Computed values

According to rVV10, Sc₂AsPSe₈ in C2, #5 has an energy of formation of -0.58 eV/atom.